* normal spinel MgAl2O4, Pt dopant on an Al site: DFT-HSE06 (remark: this charge state isn't settled) nearest-neighbour Pt–O distance, charge state -3 2.01 angstrom, off-centre displacement of the Pt atom at charge -3 1.07 angstrom